{"formula": "ReRu2", "sg": "P63/mmc", "xc": "DFT (PBEsol)", "density of states N(E) averaged over approximately EF ± 0.2 eV [states/eV per atom]": 0.744, "arithmetic mean of the Voigt and Reuss shear moduli [GPa]": 215.0, "Young's modulus (Voigt–Reuss–Hill average) [GPa]": 538.1, "elastic stiffness constant C11 [GPa]": 638.5, "elastic stiffness constant C12 [GPa]": 225.7, "elastic stiffness constant C13 [GPa]": 201.8}
{"formula": "anti-ThCr2Si2-type La2BiO2", "case": "-1.6% biaxial strain parallel to (001)", "xc": "WC", "density of states N(E) averaged over approximately EF ± 0.2 eV [states/eV per atom]": 0.155}
{"formula": "FePdCu2", "sg": "P4mm", "xc": "DFT (PBEsol)", "density of states N(E) averaged over approximately EF ± 0.2 eV [states/eV per atom]": 0.598, "mean Fermi velocity ⟨vF⟩ [10⁵ m/s]": 4.450, "spin polarization near the Fermi level [%]": -43.24, "arithmetic mean of the Voigt and Reuss shear moduli [GPa]": 67.96, "Young's modulus (Voigt–Reuss–Hill average) [GPa]": 180.8, "elastic stiffness constant C11 [GPa]": 280.1}
{"formula": "Ta2W4Nb", "sg": "R-3m", "xc": "DFT (PBEsol)", "density of states N(E) averaged over approximately EF ± 0.2 eV [states/eV per atom]": 0.533, "arithmetic mean of the Voigt and Reuss shear moduli [GPa]": 101.0, "Young's modulus (Voigt–Reuss–Hill average) [GPa]": 269.2, "elastic stiffness constant C11 [GPa]": 395.1, "elastic stiffness constant C12 [GPa]": 202.0, "elastic stiffness constant C13 [GPa]": 207.7}
{"formula": "VRhZn", "sg": "P4/nmm", "case": "-1% biaxial strain parallel to (001)", "xc": "r2SCAN meta-GGA", "remark": "doubtful: the average over energy may be far from the value at the Fermi level itself, and can even change the other way", "density of states N(E) averaged over approximately EF ± 0.2 eV [states/eV per atom]": 0.621}
{"formula": "ScPt2Cu", "sg": "I4/mmm", "xc": "r2SCAN+SOC", "density of states N(E) averaged over approximately EF ± 0.2 eV [states/eV per atom]": 0.306, "mean Fermi velocity ⟨vF⟩ [10⁵ m/s]": 6.337}
{"formula": "CaMgZn2In", "sg": "I-4m2", "case": "same cell size and shape as CaMgZn2Al", "xc": "HSE06 hybrid DFT", "density of states N(E) averaged over approximately EF ± 0.2 eV [states/eV per atom]": 0.389}
{"formula": "ScAgAl", "sg": "P-6m2", "xc": "optB88-vdW", "density of states N(E) averaged over approximately EF ± 0.2 eV [states/eV per atom]": 0.807, "mean Fermi velocity ⟨vF⟩ [10⁵ m/s]": 3.900}